DFT results

Tl2NiMnO6 (P21/m) was studied in r²SCAN+U, averaged at 300 K, where its mean hole mass equals 2.46 mₑ. Within r²SCAN+rVV10, chalcopyrite TlCuS2 (I-42d) is found to have a plasmonic quality −ε1/ε2 at 1064 nm of 0.00, a reflectance at 1064 nm of 45 %, a transmittance of daylight through a film 10 nm thick of 52 % and a contrast of the reflectance between polarisations at 1064 nm of 1 points. Ba2TlSn (P4/mmm) was studied in r2SCAN meta-GGA, where its net moment equals 0.00 μB per atom. Within r2SCAN meta-GGA, LaCuS2 (P21/c) is found to have an electronic permittivity of 8.31.